DFT results

| crystal | case | method | remark | Bader charge of Cs [e] | net spin moment [μB] |
|---|---|---|---|---|---|
| extra Cs atom in porous OSG (SiCOH) with CH3:Si = 2:3 | net charge +1, mean of per-cell minimum-energy sites | r²SCAN | the glass is a bond-switching model | 0.94 | 0.0 |